Within r²SCAN, a dilute Ti solute in ε-Cu3Sn [Pmmn] (remark: it replaces Cu) is found to have a solution energy E_sol at solute saturation of 0.72 eV and a relaxation volume ΔV_rel of 6.1 Å³ per solute atom.
Within r²SCAN, an isolated Cu solute atom in Co2 S6 Ta9 [P-62m] (remark: it replaces Co) is found to have a solution energy E_sol at solute saturation of 0.20 eV and a relaxation volume ΔV_rel of 0.2 Å³ per solute atom.
An isolated Si solute atom in O1 Ru1 Zr3 [Cmcm] was studied in r²SCAN (remark: it replaces Ru), where its solution energy E_sol at solute saturation equals 0.67 eV and its relaxation volume ΔV_rel equals -0.7 Å³ per solute atom.
An isolated As solute atom in Ge3 Si1 Ti2 [Pmma] was studied in r²SCAN (remark: it replaces Si), where its solution energy E_sol at solute saturation equals 0.84 eV and its relaxation volume ΔV_rel equals 4.5 Å³ per solute atom.
An isolated Al solute atom in B27-titanium monoboride was studied in r²SCAN (remark: it replaces B), where its solution energy E_sol at solute saturation equals 2.01 eV and its relaxation volume ΔV_rel equals 11.2 Å³ per solute atom.
Dilute B_{Si} in Mn5Si3-type Zr5Si3 was studied in r²SCAN, where its solution energy E_sol at solute saturation equals 1.35 eV and its relaxation volume ΔV_rel equals -7.4 Å³ per solute atom.
Within r²SCAN, a dilute Rh solute in rock-salt TiN [Fm-3m] (remark: it replaces Ti) is found to have a solution energy E_sol at solute saturation of 3.02 eV and a relaxation volume ΔV_rel of 1.8 Å³ per solute atom.
Within r²SCAN, an isolated Pt solute atom in Se2 Ti9 [Pbam] (remark: it replaces Ti) is found to have a solution energy E_sol at solute saturation of 0.77 eV and a relaxation volume ΔV_rel of -6.6 Å³ per solute atom.
Within r²SCAN, dilute Y_{Ta} in B2 Ta3 [P4/mbm] is found to have a solution energy E_sol at solute saturation of 2.74 eV and a relaxation volume ΔV_rel of 7.1 Å³ per solute atom.
An isolated Cu solute atom in In4 Pd2 Y5 [Pbam] was studied in r²SCAN (remark: it replaces Pd), where its solution energy E_sol at solute saturation equals 0.20 eV and its relaxation volume ΔV_rel equals -1.6 Å³ per solute atom.
An isolated Si solute atom in niobium monophosphide [I41md] was studied in r²SCAN (remark: it replaces P), where its solution energy E_sol at solute saturation equals 0.87 eV and its relaxation volume ΔV_rel equals 2.2 Å³ per solute atom.
Within r²SCAN, an isolated Nb solute atom in Ni1 Sc1 Sn1 [P-62m] (remark: it replaces Sc) is found to have a solution energy E_sol at solute saturation of 0.98 eV and a relaxation volume ΔV_rel of -3.7 Å³ per solute atom.
Within r²SCAN, an isolated Cu solute atom in CuAu-I-type platinum manganese (remark: it replaces Mn) is found to have a solution energy E_sol at solute saturation of -0.27 eV, a relaxation volume ΔV_rel of -2.7 Å³ per solute atom and a μ_solute of 0.1 Bohr magnetons.
An isolated Si solute atom in β-tungsten monoboride was studied in r²SCAN (remark: it replaces B), where its solution energy E_sol at solute saturation equals 2.07 eV and its relaxation volume ΔV_rel equals 7.6 Å³ per solute atom.
An isolated Fe solute atom in Al1 C1 Ti3 [Pm-3m] was studied in r²SCAN (remark: it replaces Al), where its solution energy E_sol at solute saturation equals 0.75 eV, its relaxation volume ΔV_rel equals -1.5 Å³ per solute atom and its μ_solute equals 2.8 Bohr magnetons.
A dilute Se solute in NbPd2 [Immm] was studied in r²SCAN (remark: it replaces Pd), where its solution energy E_sol at solute saturation equals 1.74 eV and its relaxation volume ΔV_rel equals 2.8 Å³ per solute atom.